Task: estimate the HSE12s result for the trigonal Ca<sub>2</sub>Au<sub>2</sub>PSb (11-20) surface (P3m1) (film 4.4 angstroms in thickness).
Answer: theoretical smallest direct gap 1.051 eV